Calculated properties

Au1 In1 S2 [P42/m, no. 84] was studied in LDA (remark: doubtful: it relaxed to a cell whose proportions differ from the given one's by over 8%), where its elastic stiffness coefficient c13 equals 7.80 GPa, its elastic stiffness coefficient c33 equals 66.18 GPa, its elastic stiffness coefficient c44 equals 1.68 GPa, its Voigt-Reuss-Hill Poisson ratio ν_VRH equals 0.362, its polycrystalline P-wave velocity equals 2.123 km s⁻¹ and its transverse elastic wave velocity in the polycrystal equals 0.987 km s⁻¹. Within LDA, L10 VIr is found to have an elastic stiffness coefficient c13 of 245.8 GPa, an elastic stiffness coefficient c33 of 460.7 GPa, an elastic stiffness coefficient c44 of 173.4 GPa, a Voigt-Reuss-Hill Poisson ratio ν_VRH of 0.305, a polycrystalline P-wave velocity of 5.739 km s⁻¹ and a transverse elastic wave velocity in the polycrystal of 3.041 km s⁻¹. Co9 Ni1 Ta2 [P4/mmm, no. 123] was studied in PBEsol, where its elastic stiffness coefficient c13 equals 197.7 GPa, its elastic stiffness coefficient c33 equals 323.9 GPa, its elastic stiffness coefficient c44 equals 162.9 GPa, its max. atomic spin moment m_s equals 1.663 Bohr magnetons, its Voigt-Reuss-Hill Poisson ratio ν_VRH equals 0.295 and its polycrystalline P-wave velocity equals 5.878 km s⁻¹. Within r²SCAN, Ta2ZnC [R-3m] is found to have an elastic stiffness coefficient c13 of 116.5 GPa, an elastic stiffness coefficient c33 of 286.7 GPa, an elastic stiffness coefficient c44 of 114.1 GPa, a Voigt-Reuss-Hill Poisson ratio ν_VRH of 0.279, a polycrystalline P-wave velocity of 5.066 km s⁻¹ and a transverse elastic wave velocity in the polycrystal of 2.805 km s⁻¹. Rb1 Sc1 Te2 [R-3m, no. 166] was studied in r²SCAN, where its elastic stiffness coefficient c13 equals 19.75 GPa, its elastic stiffness coefficient c33 equals 58.37 GPa, its elastic stiffness coefficient c44 equals 21.69 GPa, its Voigt-Reuss-Hill Poisson ratio ν_VRH equals 0.247, its polycrystalline P-wave velocity equals 3.565 km s⁻¹ and its transverse elastic wave velocity in the polycrystal equals 2.066 km s⁻¹. Within r²SCAN, FePd3Ni4 [I4/mmm] is found to have an elastic stiffness coefficient c13 of 163.1 GPa, an elastic stiffness coefficient c33 of 255.3 GPa, an elastic stiffness coefficient c44 of 116.6 GPa, a max. atomic spin moment m_s of 3.333 Bohr magnetons, a local orbital moment on the most magnetic species of 0.055 Bohr magnetons and a Voigt-Reuss-Hill Poisson ratio ν_VRH of 0.312. Within PBEsol, Cd2 S1 Se3 Zn2 [P3m1, no. 156] is found to have an elastic stiffness coefficient c13 of 40.82 GPa, an elastic stiffness coefficient c33 of 110.2 GPa, an elastic stiffness coefficient c44 of 16.33 GPa, a Voigt-Reuss-Hill Poisson ratio ν_VRH of 0.348, a polycrystalline P-wave velocity of 4.035 km s⁻¹ and a transverse elastic wave velocity in the polycrystal of 1.947 km s⁻¹. Within PBEsol, Fe1 Ge3 Ir4 La2 [P-4m2, no. 115] (remark: not the ground state) is found to have an elastic stiffness coefficient c13 of 132.7 GPa, an elastic stiffness coefficient c33 of 236.9 GPa, an elastic stiffness coefficient c44 of 61.25 GPa, a max. atomic spin moment m_s of 2.530 Bohr magnetons, a Voigt-Reuss-Hill Poisson ratio ν_VRH of 0.341 and a polycrystalline P-wave velocity of 4.480 km s⁻¹. Within r²SCAN, Ca1 Pb2 Te3 [P-3m1, no. 164] is found to have an elastic stiffness coefficient c13 of 31.16 GPa, an elastic stiffness coefficient c33 of 63.87 GPa, an elastic stiffness coefficient c44 of 36.95 GPa, a Voigt-Reuss-Hill Poisson ratio ν_VRH of 0.250, a polycrystalline P-wave velocity of 3.326 km s⁻¹ and a transverse elastic wave velocity in the polycrystal of 1.920 km s⁻¹. Within WC, Ca1 In2 Pb1 [P4/mmm, no. 123] is found to have an elastic stiffness coefficient c13 of 31.03 GPa, an elastic stiffness coefficient c33 of 62.28 GPa, an elastic stiffness coefficient c44 of 18.40 GPa, a Voigt-Reuss-Hill Poisson ratio ν_VRH of 0.315, a polycrystalline P-wave velocity of 2.960 km s⁻¹ and a transverse elastic wave velocity in the polycrystal of 1.537 km s⁻¹. Within LDA, Al1 C1 Cu1 Fe2 [P4/mmm, no. 123] is found to have an elastic stiffness coefficient c13 of 110.6 GPa, an elastic stiffness coefficient c33 of 417.3 GPa, an elastic stiffness coefficient c44 of 53.43 GPa, a max. atomic spin moment m_s of 0.399 Bohr magnetons, a magnetocrystalline anisotropy energy (positive for an easy axis) of 0.020 meV/atom and a volumetric magnetocrystalline anisotropy K_mc (positive for easy axis, negative for easy plane) of 0.320 MJ/m³. molybdenum disulphide (MoS2) [R-3m, no. 166] (constrained to the NbS2 lattice) was studied in GFN1-xTB (tight binding), where its elastic stiffness coefficient c13 equals 66.14 GPa, its elastic stiffness coefficient c33 equals 236.2 GPa, its elastic stiffness coefficient c44 equals 23.78 GPa and its Voigt-Reuss-Hill Poisson ratio ν_VRH equals 0.314. ZnHfF6 [P-31c] was studied in LDA, where its elastic stiffness coefficient c13 equals 53.23 GPa, its elastic stiffness coefficient c33 equals 124.0 GPa, its elastic stiffness coefficient c44 equals 45.74 GPa, its Voigt-Reuss-Hill Poisson ratio ν_VRH equals 0.298, its polycrystalline P-wave velocity equals 4.053 km s⁻¹ and its transverse elastic wave velocity in the polycrystal equals 2.175 km s⁻¹. Within LDA, Ag1 Cl3 Na2 [P-3m1, no. 164] is found to have an elastic stiffness coefficient c13 of 34.22 GPa, an elastic stiffness coefficient c33 of 50.54 GPa, an elastic stiffness coefficient c44 of 21.57 GPa, a Voigt-Reuss-Hill Poisson ratio ν_VRH of 0.334, a polycrystalline P-wave velocity of 4.143 km s⁻¹ and a transverse elastic wave velocity in the polycrystal of 2.069 km s⁻¹. Gd2Cu2S5 [P42/m] was studied in r²SCAN, where its elastic stiffness coefficient c13 equals 50.30 GPa, its elastic stiffness coefficient c33 equals 165.3 GPa, its elastic stiffness coefficient c44 equals 0.86 GPa, its max. atomic spin moment m_s equals 6.983 Bohr magnetons and its Voigt-Reuss-Hill Poisson ratio ν_VRH equals 0.429. Within r2SCAN+D3(BJ), Br6 Ca6 O2 S1 [P-31m, no. 162] is found to have an elastic stiffness coefficient c13 of 10.37 GPa, an elastic stiffness coefficient c33 of 34.08 GPa, an elastic stiffness coefficient c44 of 7.14 GPa and a Voigt-Reuss-Hill Poisson ratio ν_VRH of 0.290. Cu2 Nb1 [I4/mmm, no. 139] was studied in SG4, where its elastic stiffness coefficient c13 equals 147.4 GPa, its elastic stiffness coefficient c33 equals 216.3 GPa, its elastic stiffness coefficient c44 equals 111.8 GPa, its Voigt-Reuss-Hill Poisson ratio ν_VRH equals 0.342, its polycrystalline P-wave velocity equals 5.297 km s⁻¹ and its transverse elastic wave velocity in the polycrystal equals 2.597 km s⁻¹. Within LDA, MnPtPd2 [P4/mmm] is found to have an elastic stiffness coefficient c13 of 191.8 GPa, an elastic stiffness coefficient c33 of 306.6 GPa, an elastic stiffness coefficient c44 of 117.5 GPa, a max. atomic spin moment m_s of 3.624 Bohr magnetons, a magnetocrystalline anisotropy energy (positive for an easy axis) of -0.036 meV/atom and a volumetric magnetocrystalline anisotropy K_mc (positive for easy axis, negative for easy plane) of -0.410 MJ/m³. Within r²SCAN, Co2 Ga3 Mn1 [P4/mmm, no. 123] is found to have an elastic stiffness coefficient c13 of 129.3 GPa, an elastic stiffness coefficient c33 of 165.7 GPa, an elastic stiffness coefficient c44 of 106.7 GPa, a max. atomic spin moment m_s of 3.325 Bohr magnetons, a Voigt-Reuss-Hill Poisson ratio ν_VRH of 0.300 and a polycrystalline P-wave velocity of 5.318 km s⁻¹. Within PBEsol, Ba1 P2 Zr1 [R-3m, no. 166] is found to have an elastic stiffness coefficient c13 of 56.53 GPa, an elastic stiffness coefficient c33 of 153.1 GPa, an elastic stiffness coefficient c44 of 63.08 GPa, a Voigt-Reuss-Hill Poisson ratio ν_VRH of 0.256, a polycrystalline P-wave velocity of 5.189 km s⁻¹ and a transverse elastic wave velocity in the polycrystal of 2.971 km s⁻¹. Bi1 Sb1 Ti2 [R-3m, no. 166] was studied in PBEsol, where its elastic stiffness coefficient c13 equals 75.18 GPa, its elastic stiffness coefficient c33 equals 120.5 GPa, its elastic stiffness coefficient c44 equals 68.91 GPa, its Voigt-Reuss-Hill Poisson ratio ν_VRH equals 0.311, its polycrystalline P-wave velocity equals 4.191 km s⁻¹ and its transverse elastic wave velocity in the polycrystal equals 2.195 km s⁻¹. Au2 Ti1 [P6/mmm, no. 191] was studied in r²SCAN, where its elastic stiffness coefficient c13 equals 72.02 GPa, its elastic stiffness coefficient c33 equals 317.3 GPa, its elastic stiffness coefficient c44 equals 21.73 GPa, its Voigt-Reuss-Hill Poisson ratio ν_VRH equals 0.389, its polycrystalline P-wave velocity equals 3.886 km s⁻¹ and its transverse elastic wave velocity in the polycrystal equals 1.659 km s⁻¹. Within r²SCAN, Co1 Ni5 [P-62m, no. 189] is found to have an elastic stiffness coefficient c13 of 137.6 GPa, an elastic stiffness coefficient c33 of 395.8 GPa, an elastic stiffness coefficient c44 of 66.39 GPa, a max. atomic spin moment m_s of 2.075 Bohr magnetons, a Voigt-Reuss-Hill Poisson ratio ν_VRH of 0.327 and a polycrystalline P-wave velocity of 6.072 km s⁻¹. Within HSE06, Pd1 S2 V1 [P-6m2, no. 187] is found to have an elastic stiffness coefficient c13 of 59.73 GPa, an elastic stiffness coefficient c33 of 499.2 GPa, an elastic stiffness coefficient c44 of 34.46 GPa, a Voigt-Reuss-Hill Poisson ratio ν_VRH of 0.288, a polycrystalline P-wave velocity of 5.930 km s⁻¹ and a transverse elastic wave velocity in the polycrystal of 3.236 km s⁻¹.